| Crystal | Functional | Remark | φBn [eV] | φBp [eV] |
|---|---|---|---|---|
| ScNiSi/InAs (110) Schottky contact | r2SCAN with HSE06 band edges | this method failed its lab check | -0.56 | 0.81 |